r2SCAN+SOC run on tetragonal YLi₅F₈ in I4̄m2, in the LaLi₅F₈ lattice finished: theoretical minimum direct energy gap = 8.224 eV
PBEsol run on hexagonal SiSn in P6₃mc, (0001)-plane biaxial strain: -0.5% finished: theoretical minimum direct energy gap = 0.389 eV
HSE06 run on tetragonal AgCuZnGeTe₄ in I4̄, (001)-plane biaxial strain: -0.75% (remark: doubtful) finished: theoretical minimum direct energy gap = 0.432 eV
HSE06 run on Ca6SeSTe4 in C2/m finished: theoretical minimum direct energy gap = 2.451 eV